DFT results

According to RPBE, a Zr_Mo center in MoSi2 [I4/mmm] (remark: not checked against measurements) has a defect formation energy relative to the lowest-energy Zr site at the Mo-rich limit where a native defect becomes spontaneous of 2.53 eV, a defect formation energy relative to the lowest-energy Zr site at the Si-rich limit where a native defect becomes spontaneous of 0.00 eV and a formation energy relative to the most stable Zr site, at the midpoint of the chemical potential range of 0.00 eV.